Computed values

We ran RPBE ΔSCF on r2SCAN+rVV10 geometries on a B atom (in B2H5; bonded to 3 H and B, and to 3 Ru of the surface) of reacted B2H6 (split into B2H5 (on Ru) and H (on Ru)) on clean (0001) surface of ruthenium (θ = 0.99 nm⁻²) (remark: its lab check passed, but had no case like this; other products may be lower) and found that its boron 1s electron binding energy below the Fermi level after calibration against a single experimental peak is 189.49 eV.